First-principles data

At the transition-state theory on optB88-vdW//r2SCAN+rVV10 level, the reaction O-H* + MoOCl4 → O-MoOCl3* + HCl at a full inhibitor layer of trimethoxy(propyl)silane (bound by Si(nPr)(OMe)3 + H* → SiC5H13O2* + CH4O; 2.8 per nm²), less one molecule per cell, on non-crystalline SiO2 with 4.1 surface OH groups per square nanometer (surface cell area 1.45 nm², p = 10 Pa) (remark: not checked against measurements; one patch of a glass that a learned potential made; the slab has a lower form; with estimated vibrations) shows a log10 of the net rate per site in s⁻¹, ignoring competing reactions (250 °C) of 2.7, a log10 of the net rate per site in s⁻¹, ignoring competing reactions (400 °C) of 1.9 and a log10 of the net rate per site in s⁻¹, ignoring competing reactions (550 °C) of 1.5.